First-principles data

compound & space group & functional & result \\
\hline
Sr2Rh3Bi4 & Fmmm, No. 69 & r²SCAN+rVV10 & size of the spin moment per rhodium atom with spin-orbit interaction included 0.24 μB; net spin moment with SOC 0.76 μB per formula unit \\
Tl2MgFeF6 & Immm, No. 71 & r²SCAN+U & size of the spin moment per iron atom with spin-orbit interaction included 3.52 μB \\